Calculated properties

We ran r2SCAN meta-GGA on neutral antisite platinum on the magnesium sublattice in PtZr2Mg (P4mm) (32-atom host supercell) and found that its density of states within about 0.4 eV of the Fermi level is 0.514 states/eV per atom.

When Pt2Sn4Ta2PSe15 (P3m1) (two solute atoms far from each other) is calculated with r2SCAN+rVV10, the density of states within about 0.4 eV of the Fermi level is 0.297 states/eV per atom.

When infinite-layer CuSrO2 is calculated with HSE06 hybrid DFT, the density of states within about 0.4 eV of the Fermi level is 0.143 states/eV per atom.

When Pd2ZrSi2 (I4/mmm) is calculated with DFT-LDA, the density of states within about 0.4 eV of the Fermi level is 0.507 states/eV per atom.